Simulation summary

gas-phase dissociative electron attachment e⁻ + WF5(OSiMe3) → WF5 + OSiMe3⁻; B2GP-PLYP-D3(BJ)//ωB97X-D3(BJ) (remark: not checked against measurements); thermochemical threshold energy at 0 K: 1.98 eV
reaction SOF$_{2}$(g) + e⁻ → SF$_{2}$⁺(g) + O(g) + 2e⁻; r2SCAN-D4//ωB97X-D3(BJ) (remark: not checked against measurements); thermochemical threshold energy at 0 K: 15.54 eV
the gas-phase dissociative ionization e⁻ + IrMeCl2 → IrCl2⁺ + CH3 + 2 e⁻; ωB97M-V//ωB97X-D3(BJ) (remark: not checked against measurements); thermochemical threshold energy at 0 K: 12.32 eV
dissociative (e,2e) reaction of gas-phase PbBr leading to Br⁺ and atomic Pb; ωB97M-V//ωB97X-D3(BJ) (remark: not checked against measurements; an atom's spin-orbit lowering may be too small); thermochemical threshold energy at 0 K: 14.47 eV